crystal  space group  case  functional  remark  result
La8Ir24Ga15As  Cmm2  -  r²SCAN  -  magnetization M 0.00 μ_B/atom
β-HTa2  -  -  r²SCAN  -  calculated density 15.58 g/cm3; formation energy ΔE_cp relative to the most competing phases -17 meV/atom; cohesion energy 6.27 eV atom⁻¹; Fermi-level density of states 0.48 per eV per atom
Ba7Cu24O32Zn  Fmm2, no. 42  -  GGA-PBEsol  the magnetic order is undecided  largest atom-resolved magnetic moment 0.27 Bohr magnetons; magnetization 0.00 T; magnitude of the spin polarization at the Fermi level 0.00 %
Fe3Pd4  I4/mmm  (107) surface, slab: large  r²SCAN  -  ΔE_F* (r2SCAN) -1.024 eV
Ba16HgMn7I48  P-1  -  r2SCAN+U+rVV10  the magnetic order is undecided  magnetization M 0.07 μ_B/atom
RhRu63  Fmm2, no. 42  -  r²SCAN  -  V/N 13.5 Å³/atom
Ba3O9Sc4  R-3, no. 148  -  r²SCAN  -  E_ST(h⁺) 0.49 eV; self-trapped hole level depth 1.84 eV; depth of the small hole polaron state localised on oxygen 1.84 eV
AlTh2 (310)  I4/mcm, no. 140  -  r2SCAN+rVV10  -  vacuum work function 3.44 eV
AlC3Ho3 (100)  Pnma, no. 62  -  r2SCAN+D4  -  vacuum work function 2.96 eV
As23Cd12Rh (010)  P1, no. 1  -  r2SCAN+rVV10  perhaps lowered by a distortion  surface energy γ 0.65 J m-2
CdIn2Te4  R-3m, no. 166  -  r2SCAN+rVV10  -  formation energy per atom -0.38 eV atom⁻¹
Ga2GeS  I-42d  -  a calculation of effective masses (r2SCAN on HSE06's structure, without spin-orbit coupling)  -  minimum directional electron effective mass 0.08 m₀; heaviest principal electron mass 0.09 m₀; electron effective mass for density of states calculations 0.08 m₀; splitting between the lowest and next conduction bands at the conduction band minimum 0.95 eV; smallest splitting between the lowest and next conduction bands near the conduction band minimum 0.86 eV; abs(E_c↑ − E_c↓) 0.00 eV